IrSr3O6 (Fm-3m), with the lattice vectors of Ba3IrO6; r2SCAN; ⟨dNN⟩: 2.240 Å; average distance from the Sr site to the atoms in its nearest-neighbour shell: 2.991 Å
TiSi3VC5 (P3m1), with the lattice vectors of TiSi3TaC5; r2SCAN; ⟨dNN⟩: 1.939 Å; average V-site bond length (4 nearest neighbors): 1.981 Å
MnGeSe4 (C2/m), with the lattice vectors of MnGeS4; r2SCAN+rVV10; ⟨dNN⟩: 2.430 Å; average Se-site bond length (3 nearest neighbors): 2.452 Å
VBSe (R-3m), with the lattice vectors of NbBSe; r2SCAN+rVV10; ⟨dNN⟩: 2.235 Å; average V-site bond length (9 nearest neighbors): 2.399 Å